First-principles data

* SiH2I on NiSi(111) (Ni/Si termination) precovered by 1-dimethylamino-2-propoxide at 1.9 per nm², 1.54 nm² cell, dmap: 1-dimethylamino-2-propoxide: rev-vdW-DF2 (remark: the layer has a lower arrangement that the search missed) shortest bond from adsorbate Si to surface Si 2.34 Å, intra-adsorbate Si–H bond length 1.50 Å, intra-adsorbate Si–I bond length 2.53 Å
* orthorhombic titanium monosilicide in Pnma, #62, vacancy-mediated Pt diffusion, Si-site substitution plus Si vacancy, b < c < a cell convention: r²SCAN (remark: not checked against measurements; an upper bound; activation energies built on it missed their lab check) migration energy along [010] 3.22 eV, upper bound on the 3D migration barrier 3.27 eV, peak energy of the highest impurity–vacancy exchange step, measured from the most strongly bound impurity–vacancy pair 0.75 eV
* amorphous phase of In-Ga-Zn-O with 2:1:1 cation stoichiometry, O atom (bonded to 2 In and 1 Ga; 2.84 Å from the defect) at an O vacancy (charge 0; the missing O was bonded to 3 In and 1 Zn; nearest metals Zn at 1.5 Å, In at 2.1 Å, In at 2.1 Å, In at 2.6 Å and In at 3.5 Å): r²SCAN (remark: such values missed their lab check; a learned potential made the glass; it may ionize in a larger cell) ¹⁷O NMR quadrupolar coupling parameter C_Q 4.75 MHz, η_Q 0.27
* Mo atom dissolved interstitially in amorphous Ru50Ti50, relaxation started from the biggest holes in the network, averaged over sites: RPBE on r2SCAN geometries (remark: not checked against measurements; a learned potential made the glass) solution energy referenced to bulk Mo 0.82 eV
* oxidative addition RuH2(PF3)3(g) + SiH4(g) → RuH3(SiH3)(PF3)3(g): r2SCAN-D4//ωB97X-D3(BJ) (remark: the same calculation in ωB97M-V missed its lab check on transition metals' reaction enthalpies; an atom bridges the metal and another atom in the product; the path may end in a higher isomer of the product) H(products) − H(reactants) at 298 K -112.9 kJ mol⁻¹
* gaseous RhCl5: ωB97X-D3(BJ) electric dipole magnitude 1.66 D
* (001) facet of monoclinic-phase HfO2, fluorinated to 7.6 bridging F per nm², surface Hf atom (bonded to 4 O and 2 F, and to O of the adsorbate; 1.0 Å below the adsorbate-free surface's top heavy atom) beside intact adsorbed H2O2, coverage = 0.95/nm2: r2SCAN on r2SCAN+rVV10 geometries (remark: one of several forms of this termination; the surface is metastable, as it has a lower form) Hf Bader charge (ground state) 2.66 e, final-state partial charge on Hf from Bader analysis, including the charge of the core hole 2.83 e
* 2H-aluminum nitride, S–Ca complex (S_N–Ca_Al), charge +1, spin 1/2, about Cs symmetry, nucleus: Al with 4 N at 1.86 to 1.90 Å, 1.9 Å from the atom with the most spin, mean of 2 alike: HSE (remark: the sign means little, as η is near 1) e²qQ/h of ²⁷Al 5.76 MHz, quadrupolar asymmetry parameter η_Q 0.97
* hexagonal gallium nitride, interstitial Ta atom, μ_tot(q = +2) = 1 μB, μ_tot(q = +1) = 0 μB, q = +1 in a metastable atomic configuration: HISS (remark: the same atoms are lower as another defect; a lower electronic state was found; such values missed their lab check) relaxation energy in charge state +2, from the equilibrium geometry of charge state +1 0.68 eV, relaxation energy in charge state +1, from the equilibrium geometry of charge state +2 0.81 eV
* alpha-alumina, O–Hf complex (O_i–Hf_Al), charge state -1, C1 symmetry: PBEsol at r2SCAN's lattice mean bond length d_O–Al from the defect O to its 2 nearest Al atoms (80-atom host supercell, 1×1×1 k-mesh) 1.910 Å
* gaseous InMe2(OtBu), name: (tert-butoxo)dimethylindium: binary-encounter-Bethe (BEB) theory on G0W0 levels//ωB97X-D3(BJ) (remark: not checked against measurements) total electron-impact ionization cross section at 10 eV 0.204 Å², total electron-impact ionization cross section at 12 eV 0.956 Å², total electron-impact ionization cross section at 15 eV 3.37 Å², total electron-impact ionization cross section at 20 eV 8.93 Å², total electron-impact ionization cross section at 30 eV 16.8 Å², total electron-impact ionization cross section at 50 eV 23.4 Å²
* transition state for conversion of TiClI3 and HCl into TiCl2I2 and HI by homogeneous vapor-phase protonolysis, singlet PES: ωB97X-D3(BJ) modulus of the imaginary frequency ω‡ 588 1/cm, sum of Hirshfeld atomic charges Σq over the fragment from reactant 1 -0.01 e
* shorted FeCAP made of (111)-oriented Pca21 HfO2 and Ru(0001) electrodes, 6 cation planes thick, hcp Ru strained to fit the film, abrupt single-domain model, polarization counted from cubic fluorite, with 1/2 N added for each outermost cation at its top interface: LDA on r2SCAN+rVV10 geometries (remark: not checked against measurements) Φ_Bn(P↑) − Φ_Bn(P↓), averaged over both interfaces -0.04 eV, energy per unit area for upward polarization relative to downward -0.43 J/m2
* reactant complex of the gas-phase oxidative addition NbHCp2 + HCl → NbH2Cp2Cl, S = 1: ωB97M-V//ωB97X-D3(BJ) (remark: not checked against measurements) relative enthalpy at 298 K (vs. separated reactants) -29.4 kJ mol⁻¹
* vitreous Y2O3, one N2 molecule: transition-state theory on r2SCAN+rVV10 (remark: not checked against measurements; a learned potential made the glass; uncertain by an order of magnitude or more; a real film may be far more permeable; in some cells the gas is partly an ion, which semilocal DFT favours, or a lower path may be missing, or one of the path's saddles is unconfirmed, so the barrier may be too low) log10 permeability in mol/(m s Pa) at 25 °C (dilute-gas limit, median of 5 cells) -72.7, log10 permeability in mol/(m s Pa) at 200 °C (dilute-gas limit, median of 5 cells) -51.7, log10 permeability in mol/(m s Pa) at 400 °C (dilute-gas limit, median of 5 cells) -40.9
* amorphous In-Ga oxide (In:Ga = 1:1), O atom (bonded to 2 In and 1 Ga at 1.79 to 2.17 Å), defect-free, quenched sample 6: HSE06 on r2SCAN geometries (remark: such values missed their lab check; a learned potential made the glass) ¹⁷O NMR quadrupolar coupling parameter C_Q 5.56 MHz
* cubic dysprosium oxide in Ia-3, #206, Pt incorporated on the Dy sublattice, at the 24d position, 6 × O at ⟨d⟩ = 2.28 Å, all Δμ = 0 relative to the elements: HSE (remark: a hybrid suits this metal reservoir poorly; the guest's 4f shell is frozen; not checked against measurements) defect formation energy ΔH_D,q (q = -3, E_F = E_V) 19.88 eV
* the gas-phase ion-pair formation e⁻ + HfCl3(NSi2H6) → HfCl2(NSi2H6)⁺ (rearranged) + Cl⁻ + e⁻: CCSD(T)//ωB97X-D3(BJ) (remark: not checked against measurements) thermodynamic energy threshold E_thr at 0 K 8.04 eV
* Ge(100)-(2×1):Br with one Br on each dimer atom, etch step (*Ge)2(*GeBr)GeBr + F(g) → (*Ge)2GeBrF + *GeBr• (F• breaking the Ge-Ge dimer bond), cell area 1.28 nm²: r2SCAN+rVV10 (remark: not checked against measurements) reaction energy from the separated reactants to the product -2.80 eV, ΔE_rxn (separated reactants → product, most favourable site found) -3.24 eV
* a shorted capacitor of polar (Pca21) Hf0.5Zr0.5O2 (001) between ZrN(001) electrodes, 8 cation planes thick, ordered alloy, rock-salt ZrN strained to fit the film, abrupt single-domain model, polarization counted from cubic fluorite, at the interface that the polarization points away from: r2SCAN+rVV10 (remark: not checked against measurements; the film reconstructed here) number of contacts per unit area between film O and electrode Zr atoms 9.5 per nm², minimum distance between O in the film and Zr in the electrode 2.10 Å, ⟨d⟩ of O(film)–Zr(electrode) contacts 2.13 Å, number of contacts per unit area between film Zr and electrode N atoms 1.9 per nm², minimum distance between Zr in the film and N in the electrode 2.63 Å, ⟨d⟩ of Zr(film)–N(electrode) contacts 2.63 Å
* Si on C's site near the interface of nitrided SiO2 on the polar faces of 4H-SiC, 6.4 Å into the 4H-SiC from interface 1, the Si face, (0001), of 4H-SiC against nitrided SiO2, at a site bonded to 4 Si: TASK (remark: one site in one model; shallow levels aren't counted) stable charge state in the p-type limit (E_F at the top of the 4H-SiC valence band) 1 e, stable defect charge in the n-type limit (E_F = E_CBM) of 4H-SiC 0.00 e
* cubic trimolybdenum silicide in Pm-3n, #223, Cr incorporated on the Mo sublattice, chemical potentials bounded by the elemental phases or spontaneous vacancy formation, competing compounds not considered: optB86b-vdW on r2SCAN geometries (remark: not checked against measurements) solution energy of Cr under Mo-rich conditions, relative to bulk Cr 0.23 eV, solution energy of Cr under Si-rich conditions, relative to bulk Cr -0.18 eV
* gas-phase protolysis Rh(CH2CHCHCH2)Cp + HCl → Rh(CH2CHCHCH2)Cl + CpH: ωB97M-V//ωB97X-D3(BJ) transmission coefficient κ (Eckart tunneling, highest TS, 100 °C) 1, transmission coefficient κ (Eckart tunneling, highest TS, 200 °C) 1, transmission coefficient κ (Eckart tunneling, highest TS, 300 °C) 1, transmission coefficient κ (Eckart tunneling, highest TS, 400 °C) 1
* aqueous cleavage of the Si-H bond of SiH2(NH2)-H (a cluster model of hydrogen-rich nitride or polysilazane) by water, microsolvated by 3 additional waters, in pure water, associative channel: PBE0-D3(BJ)/SMD//B3LYP-D4 (remark: this method missed its lab check; the change with temperature is unreliable; probably overstates the barrier, as another protonated group would leave first) base-10 logarithm of the per-bond Eyring rate (s⁻¹) in neat water at 80 °C -0.8, base-10 logarithm of the per-bond Eyring rate (s⁻¹) in neat water at 160 °C 1.1